We ran r2SCAN molecular dynamics on one impact of a neutral 15 eV Ar atom on rearranged form of amorphous SiO2 with F (incident along the normal, aimed at a point 0.1 Å from the highest Si atom, on a line that passes 0.89 Å from F 0.8 Å above the top and 0.10 Å from Si 0.4 Å below the top, slab at 0 K) (remark: the total energy wasn't well conserved; one trajectory, not a mean; a learned potential made the glass) and found that its energy of the most energetic O recoil in the target is 1.02 eV, its energy of the most energetic Si recoil in the target is 1.08 eV and its energy of the most energetic F recoil in the target is 6.76 eV.